DFT results

wurtzite GaN [P63mc], Mn on Ga's site next to interstitial N, charge -1, spin 2, about Cs symmetry, nucleus: Mn with 5 N at 1.92 to 2.12 Å, part of the defect and with the most spin by DD-PBE0 on HSE06 geometries (remark: not checked against measurements) -> CQ(⁵⁵Mn) 28.8 MHz